{"formula": "Co-Ga compound CoGa₂", "sg": "#123", "xc": "rev-vdW-DF2", "average volume per atom [Å³/atom]": 14.8}
{"formula": "Ba-Au-Ga compound BaAuGa₃", "sg": "#107", "xc": "r2SCAN+SOC", "N(E) within ~0.2 eV of EF [states/eV per atom]": 0.393}